Simulation summary

We ran PBEsol on substitutional B on the C site (next to 3 Ti and 3 V) in Ti5V3C2N2 (space group Cm) (1 out of 4) and found that its DOS within ~0.4 eV of EF is 0.558 states/eV per atom.
When CsLiTeBr2Cl4 (space group C2) is calculated with PBEsol, the enthalpy of formation is -1.2 eV per atom.
When Mn substituting for Ni in PdNi2S4 (space group I41/amd) (1 in 8) is calculated with PBEsol, the DOS within ~0.4 eV of EF is 0.539 states/eV per atom, the spin polarization P close to the Fermi level is -8.41 %, the net spin magnetic moment per cell is 1.823 μ_B and the highest spin moment of any atom is 2.051 μ_B.
We ran PBEsol on RuSn4 (space group Ccce) and found that its cell volume per atom is 23 Å³/atom.
We ran optB86b-vdW on the (110) facet of VRh8 (space group I4/mmm) (11.3 Å thin film) and found that its E_vac − EF is 5.1 eV.
When the (100) surface of SmScO3 (space group Pnma) (8.6 Å film) is calculated with PBEsol, the highest spin moment of any atom is 4.976 μ_B.
When a 2D form of Hf2Sn2PtSe10 (space group Cm) (1-layer-thick film) is calculated with HSE06, the conduction band minimum below the vacuum level is 4.7 eV.
We ran r2SCAN on the neutral F self-interstitial in CuSbF6 (space group R-3) (pure-element reservoirs, 32-atom supercell) and found that its formation energy is -2.1 eV.